formula  system  functional  remark  O-H separation at the saddle point for the dissociating bond [angstrom]  absolute value of the transition-state imaginary frequency, frozen slab [1/cm]  net Bader charge of the adsorbate at the transition state [e]  zero-point energy correction to the forward activation energy [eV]
CH2OH(ads) → HCHO(ads) + H(ads) on RuAl(110) with mixed Al/Ru termination  -  rev-vdW-DF2  -  1.27  1216  -0.28  -0.13
H2O2* → OOH* + H* on Ir(111) precovered with 7.8 CO/nm²  1.03 nm² cell  rev-vdW-DF2  the layer rearranges into a higher form than its reference, and a lower one may exist  1.42  952  -0.20  -0.21